Simulation summary

RPA+ on r²SCAN's orbitals predicts that diffusion of interstitial Cl in θ-Al2O3 (q=-1) (remark: this method missed its lab check) has a migration barrier (along [0 1 0]) of 0.38 eV.